Calculated properties

Compound, Space group, Case, Method, Remark, Result, measured
S5Te3V2W2, Cm, +2.4% biaxial strain in the (100) plane, rev-vdW-DF2, -, density of states within about 0.4 eV of the Fermi level 0.427 states/eV per atom, -
F2Li, -, ultrathin sheet, r²SCAN, doubtful, density of states within about 0.4 eV of the Fermi level 1.281 states/eV per atom, -
Mo3NbS8, Pmm2, +1.5% uniaxial strain along [001], GFN1-xTB (tight binding), doubtful: it relaxed to a cell whose proportions differ from the given one's by over 8%, "density of states within about 0.4 eV of the Fermi level 0.313 states/eV per atom; energy relative to the unstrained cell 1.611 meV/atom; uniaxial stress, positive in tension 1.866 GPa", -
CGeSi2, P3m1, at 8 GPa, LDA, -, density of states within about 0.4 eV of the Fermi level 0.262 states/eV per atom, -
Al8Cu2PtRu, C222, "-2.25% biaxial strain in the (001) plane, other dimensions held", TPSS, -, density of states within about 0.4 eV of the Fermi level 0.399 states/eV per atom, -
ReSe8W3, Pmm2, -, rev-vdW-DF2, -, density of states within about 0.4 eV of the Fermi level 0.206 states/eV per atom, -
O8TiV2W, Pm, -, RPBE, -, density of states within about 0.4 eV of the Fermi level 0.374 states/eV per atom; spin polarisation near the Fermi level 73.33 %; largest spin moment on one atom 1.531 μB, -
Fe7Ge4, P-6m2, -, rev-vdW-DF2, -, density of states within about 0.4 eV of the Fermi level 0.905 states/eV per atom; spin polarisation near the Fermi level -34.97 %; largest spin moment on one atom 2.303 μB, -
Nb3O8Zr, Cmmm, +3.6% biaxial strain in the (010) plane, r²SCAN, "doubtful: the average over energy may be far from the value at the Fermi level itself, and can even change the other way", density of states within about 0.4 eV of the Fermi level 0.815 states/eV per atom, -
MoPTi, Pmn21, "+2.4% biaxial strain in the (001) plane, other dimensions held", optB86b-vdW, -, density of states within about 0.4 eV of the Fermi level 0.610 states/eV per atom, -
tetragonal Mn2Sb, -, +1.5% uniaxial strain along [001], GGA-PBE, -, "density of states within about 0.4 eV of the Fermi level 0.846 states/eV per atom; largest spin moment on one atom 3.198 μB; uniaxial stress, positive in tension 1.420 GPa", "unstrained Mn2Sb (P4/nmm): ordered moment 3.9 μB (for Mn, site II, neutron diffraction)"
C4Ge4Hf3Si5, P3m1, at 5 GPa, r²SCAN, -, density of states within about 0.4 eV of the Fermi level 0.201 states/eV per atom, -